DFT results

1. Zr3Ge4 (Cmcm), +2% biaxial strain in the (100) plane: r2SCAN lattice constant a 3.713 angstrom, length of lattice vector b 10.26 angstrom, c 14.14 angstrom, D_calc 6.956 g/cm³, average nearest-neighbor distance 2.745 angstrom, shortest center-to-vertex distance in the Ge coordination polyhedron 2.701 angstrom
2. CsCl-type cobalt monosilicide (Pm-3m), uniaxial [111] strain of +1%: PBEsol lattice constant a 2.756 angstrom, D_calc 6.904 g/cm³, average nearest-neighbor distance 2.380 angstrom, shortest center-to-vertex distance in the Co coordination polyhedron 2.380 angstrom, first-shell Co bond distance (max.) 2.408 angstrom, strain averaged over the two transverse directions -0.339 % [experimental value: unstrained CoSi (cubic, P213): density = 6.65 g/cm³]
3. Fe3Co3Ni (I4mm), -2.4% (110) biaxial strain: r2SCAN lattice constant a 2.505 angstrom, c 24.89 angstrom, D_calc 8.585 g/cm³, average nearest-neighbor distance 2.438 angstrom, shortest center-to-vertex distance in the Fe coordination polyhedron 2.447 angstrom, first-shell Fe bond distance (max.) 2.642 angstrom
4. Mo2VReS8 (Imm2), +2.4% (010) biaxial strain: r2SCAN+D3(BJ) lattice constant a 3.216 angstrom, length of lattice vector b 24.34 angstrom, c 5.581 angstrom, D_calc 5.212 g/cm³, average nearest-neighbor distance 2.390 angstrom, shortest center-to-vertex distance in the Re coordination polyhedron 2.386 angstrom